Q: What does harmonic transition-state theory on RPBE//rev-vdW-DF2 give for the reaction Mo(CH2CHCH2)Cp(CO)2* → Mo(CH2CHCH2)Cp(CO)* + CO* on Mo(110) precovered with 1.1 (Cp) per nm² (slab area 1.75 × 10⁻¹⁴ cm² per cell) (remark: may be too fast, as any rise to the separated fragments isn't counted)?
A: The log10 γ (reaction probability per gas-phase collision with the surface, no blocking by the layer, 300 °C) is 0.0.

Task: estimate the rev-vdW-DF2 result for the dissociation of adsorbed CHCCH into adsorbed CHC and CH on the Al-terminated RuAl(100) surface.
Answer: C–C distance at the transition state (breaking bond) 2.28 Å, magnitude of the imaginary frequency at the transition state in the rigid-slab approximation 207 cm-1, total net Bader charge of the adsorbed species in the TS geometry -3.12 e and ZPE correction to the forward barrier -0.09 eV